According to hybrid DFT (HSE06), Al3GaBP5 (Cm, monoclinic) (remark: doubtful: it includes the strain energy of another functional's geometry) has an enthalpy of mixing ΔH_mix from the Imm2 end members Al3B2P5 and Al3Ga2P5 of 20.53 meV per atom.